Calculated properties

| formula | theory | CBO (second layer − the first layer) [eV] | VBO (first layer − the second layer) [eV] | theoretical energy gap of the first layer [eV] | theoretical energy gap of the second layer [eV] |
|---|---|---|---|---|---|
| ZnSe/Zn0.4375Mg0.5625S on GaAs(001) | HSE06 + SOC | 0.386 | 1.075 | 2.318 | 3.779 |